Computed values

formula  system  functional  saddle-point distance R(H···C) of the bond formed in the reaction [Å]  saddle-point distance R(Ga···O) of the bond formed in the reaction [Å]  TS bond length of the scissile O-H bond [Å]  TS bond length of the scissile Ga-C bond [Å]  lower bound on the imaginary frequency of the transition state [1/cm]
α-cristobalite SiO2(101) with 4.9 single silanols per nm²  reaction Zr-O-H* + GaMe3 → Zr-O-GaMe2* + CH4 (next cycle's ligand exchange; following O-H* + ZrCl4 → O-ZrCl3* + HCl and then O-ZrCl3* + H2O → O-ZrCl2(OH)* + HCl and then O-ZrCl2(OH)* + H2O → O-ZrCl(OH)2* + HCl and then O-ZrCl(OH)2* + H2O → O-Zr(OH)3* + HCl; the grafted Zr is bonded to one O and one OH of the surface), 1.63 nm² cell  r2SCAN+rVV10  1.45  2.10  1.20  2.18  1189